Simulation summary

Calculations on ZrVF6 (space group I4/mmm) with r2SCAN meta-GGA yield a unit-cell edge length a of 5.759 Å, a unit cell dimension c of 8.142 Å, a calculated density of 3.150 g/cm³ and an average nearest-neighbor distance of 2.023 Å.
Calculations on Pd5Si2 (space group C2/c) with r2SCAN meta-GGA yield a unit-cell edge length a of 12.92 Å, a b of 5.851 Å, a unit cell dimension c of 5.516 Å, a calculated density of 9.460 g/cm³, an average nearest-neighbor distance of 2.370 Å and a conventional-cell β of 97.75 degrees.
Calculations on Ca5Pt4 (space group C2/m) (+2.25% biaxial strain parallel to (001)) with r2SCAN meta-GGA yield a unit-cell edge length a of 10.84 Å, a b of 4.414 Å, a unit cell dimension c of 10.02 Å, a calculated density of 7.398 g/cm³, an average nearest-neighbor distance of 2.840 Å and a minimum distance from Ca to its nearest neighbors of 2.856 Å.
Calculations on CaBi2HfO6 (space group R3) with r2SCAN meta-GGA yield a unit-cell edge length a of 5.902 Å, a unit cell dimension c of 14.81 Å, a calculated density of 8.166 g/cm³ and an average nearest-neighbor distance of 2.150 Å.